Computed values

B2 RhAl (Pm-3m) was studied in phonons alone in PBEsol, at 300 K, with spin-orbit coupling, where its ρph(300 K) with SOC equals 4.45 μΩ·cm and its electron mean free path at 300 K including spin-orbit coupling equals 54.3 nm.